First-principles data

## Pd9AgZn2 in P4/mmm, #123, neutral Pd monovacancy (site 2 of 4), 48 atoms per supercell, pure elements as reference
MACE-MPA-0 (machine-learned potential) results
formation enthalpy: 1.13 eV

## InAu2Sb in P4/mmm, (110) surface, 11.2 Å film
HSE06 hybrid DFT results
DOS within ~0.2 eV of E_F: 0.345 states/eV per atom

## Na2MgZrSe4 in P2/m, #10, neutral Mg monovacancy, 32 atoms per supercell, pure elements as reference
DFT (PBEsol) results
formation enthalpy: 4.49 eV

## ZrCoBC in P4/nmm, #129, (100) surface, thickness t = 6.7 Å
vdW-DF3-opt1 results
DOS within ~0.2 eV of E_F: 0.556 states/eV per atom

## Mg4Sn3 in Immm, (100) surface, 8.1 Å film
r2SCAN+SOC results
work function φ: 3.59 eV

## Ge2Si3C3 in Pm, #6, Ga substituting for Ge (site 2 of 2), 1 of 8 replaced
DFT (PBEsol) results
DOS within ~0.4 eV of E_F: 0.125 states/eV per atom

## Cd3Zn5S5Se3 in Pm, #6, Bi substituting for Zn (site 3 of 5), 1 of 10 replaced
DFT (PBEsol) results
remark: doubtful: the moment doesn't fit the electron count, so bands are partly filled on this k-mesh
total spin moment per cell: 0.704 μB
maximum site-projected spin moment: 0.189 μB

## Zr4SeS3 in C2, #5
r2SCAN meta-GGA results
cell volume per atom: 18.5 Å³/atom

## Ca4Bi4O8IBr2Cl in P1, #1
HSE06 hybrid DFT results
cell volume per atom: 20.4 Å³/atom

## Ti4MnSe8 in I-4m2, #119, neutral Ti monovacancy, 26 atoms per supercell, pure elements as reference
HSE06 hybrid DFT results
remark: doubtful: it includes the strain energy of another functional's geometry
formation enthalpy: 3.63 eV

## VW3 in Fm-3m, #225, (110) surface, thickness t = 4.4 Å
DFT (PBEsol) results
remark: doubtful
DOS within ~0.2 eV of E_F: 1.192 states/eV per atom

## KAu3Sn3 in Pmmn, #59, (010) surface, thickness t = 11.5 Å
DFT (PBEsol) results
work function φ: 4.09 eV